formula  symmetry  system  method  remark  result
CaF2-type CrO2  -  -  GAM  -  maximum site-projected spin moment 2.698 μ_B
trigonal LiRuF6  P312  (0001)-plane biaxial strain: +1.2%  r2SCAN  -  maximum site-projected spin moment 1.833 μ_B; strain energy per atom 0.688 meV/atom; avg. in-plane stress (+ = tension) 0.758 GPa
FeCr2SnO6  R3  -  HSE06  -  maximum site-projected spin moment 3.713 μ_B
orthorhombic ZnNiO2  Pmmm  -  optB88-vdW  -  maximum site-projected spin moment 1.298 μ_B
rhombohedral MgMnC2O6  R-3  (10-10)-plane biaxial strain: -1.5%  r2SCAN  -  maximum site-projected spin moment 4.429 μ_B; strain energy per atom 2.873 meV/atom; avg. in-plane stress (+ = tension) -3.210 GPa
cubic Ba2RuInO6  Fm-3m  (111)-plane biaxial strain: +0.5%  r2SCAN  not the ground state  maximum site-projected spin moment 1.762 μ_B; strain energy per atom 0.625 meV/atom; avg. in-plane stress (+ = tension) 1.438 GPa
trigonal SrInFeF6  P3m1  cell parameters taken from BaInFeF6  r2SCAN  -  maximum site-projected spin moment 4.145 μ_B
AgMn2InTe4  I-42m  -0.75% biaxial strain in the (001) plane  mBJ  -  maximum site-projected spin moment 4.165 μ_B
monoclinic NaCrTiS4  Cm  pressure: 2.5 GPa  HSE06  -  maximum site-projected spin moment 2.896 μ_B
monoclinic BaCrSO  P21/m  -  HSE06  -  maximum site-projected spin moment 3.043 μ_B
Cs2SrMnBr6  Fm-3m  -  LDA  -  maximum site-projected spin moment 4.427 μ_B
monoclinic Rb2V2Br3Cl3  Pm  -  r2SCAN  not the ground state; doubtful: two programs disagree under PBEsol  maximum site-projected spin moment 2.612 μ_B; E_mix (ref. RbVBr3 and RbVCl3, both P63/mmc) -24.30 meV/atom
Mg3VO4  P2/c  -3.6% biaxial strain in the (100) plane  mTASK  -  maximum site-projected spin moment 2.654 μ_B
CaNi4O8  R-3m  -1.5% uniaxial strain along [0001], other dimensions held  r2SCAN  -  maximum site-projected spin moment 1.685 μ_B; strain energy per atom 1.146 meV/atom; σ (uniaxial, tension positive) -2.055 GPa
monoclinic Na2LiFe3O6  C2/m  -  LDA+U  -  maximum site-projected spin moment 4.165 μ_B
tetragonal CrAsSiO  P4/nmm  -  HSE06  doubtful: the result may have an error that comes from the set-up or the analysis  maximum site-projected spin moment 3.223 μ_B